First-principles data

Y-Pt-Zn compound YPt3Zn2 (P63/mmc) by r²SCAN → real relative permittivity (n² − k²) at 633 nm -7.5, ε″(633 nm) 11
thallium cerium palladium selenide (TlCePdSe3) (P21/m) by r2SCAN+rVV10 → real relative permittivity (n² − k²) at 633 nm 7.8, ε″(633 nm) 7.3
Mg2Pt3Si5 (Cmc21) by r²SCAN → real relative permittivity (n² − k²) at 633 nm 2.9, ε″(633 nm) 18
Ta-Ga-Al compound Ta2Ga3Al4 (C2/m) by r²SCAN → real relative permittivity (n² − k²) at 633 nm 17, ε″(633 nm) 28
Ca-Y compound CaY3 (P-6m2) by r²SCAN → real relative permittivity (n² − k²) at 633 nm -3.0, ε″(633 nm) 18
zirconium gold antimonide (Zr5AuSb3) (P63/mcm) by r²SCAN → real relative permittivity (n² − k²) at 633 nm 0.30, ε″(633 nm) 19
Bi1 C1 Zr3 (Cmmm) by r²SCAN → real relative permittivity (n² − k²) at 633 nm 2.0, ε″(633 nm) 16
Ca2Pd3ZnAl4 (P-4m2) by r²SCAN → real relative permittivity (n² − k²) at 633 nm -13, ε″(633 nm) 11
Sb3 Sc6 Se2 Te1 (C2/m) by r²SCAN → real relative permittivity (n² − k²) at 633 nm 5.7, ε″(633 nm) 9.0
Ba-Ag-Zn-In compound Ba2Ag4ZnIn3 (P-4m2) by r²SCAN → real relative permittivity (n² − k²) at 633 nm -11, ε″(633 nm) 14
Sc-Ti-Ru compound Sc5TiRu6 (Cmmm) by r²SCAN → real relative permittivity (n² − k²) at 633 nm 8.8, ε″(633 nm) 13
ScCuAl5 (P4/mmm) by r²SCAN → real relative permittivity (n² − k²) at 633 nm 7.4, ε″(633 nm) 29
C14 ZrAl2 (P63/mmc) by r²SCAN → real relative permittivity (n² − k²) at 633 nm 4.7, ε″(633 nm) 24
Sr-Pb compound Sr5Pb3 (I4/mcm) by r²SCAN → real relative permittivity (n² − k²) at 633 nm 12, ε″(633 nm) 26
CoAl4 (Cmmm) by r²SCAN → real relative permittivity (n² − k²) at 633 nm -1.6, ε″(633 nm) 34
niobium copper germanide (Nb5Cu4Ge4) (I4/m) by r²SCAN → real relative permittivity (n² − k²) at 633 nm 3.8, ε″(633 nm) 20
YMg11Au (C2/m) by r²SCAN → real relative permittivity (n² − k²) at 633 nm -18, ε″(633 nm) 22
Ti-Pd-Pt compound TiPd2Pt (Amm2) by r²SCAN → real relative permittivity (n² − k²) at 633 nm 5.8, ε″(633 nm) 43
barium zinc germanide (Ba2Zn3Ge) (Fmmm) by r²SCAN → real relative permittivity (n² − k²) at 633 nm -5.0, ε″(633 nm) 11
Y-Sc-Ir-Ga compound Y2ScIr4Ga3 (P-4m2) by r²SCAN → real relative permittivity (n² − k²) at 633 nm 3.9, ε″(633 nm) 19
Ba4 Ge5 Si2 (P2/m) by r²SCAN → real relative permittivity (n² − k²) at 633 nm 2.7, ε″(633 nm) 15
La2ZrAu3Al4 (P-4m2) by r²SCAN → real relative permittivity (n² − k²) at 633 nm -4.8, ε″(633 nm) 17
Mo-Mn-Co compound MoMn2Co (Fm-3m) by r²SCAN → real relative permittivity (n² − k²) at 633 nm 4.7, ε″(633 nm) 33
Ag1 Au1 Se3 Te1 (P21/m) by r2SCAN+rVV10 → real relative permittivity (n² − k²) at 633 nm 9.4, ε″(633 nm) 15